When ZnEt2 adsorbed on bare RuAl(110) (coverage 1.00 per nm², intact) is calculated with rev-vdW-DF2 (remark: at best metastable, as a reacted form is lower in r2SCAN+rVV10), the closest bonding distance of adsorbate Zn to surface Ru is 2.68 angstrom.